DFT results

## Fm-3m BaSe(100)/R-3m RbLuS2(0001) interface
r2SCAN+rVV10 results
interfacial work of separation: 0.175 J m-2
d_min (film–substrate): 3.52 Å
potential step due to the interface dipole: 0.498 eV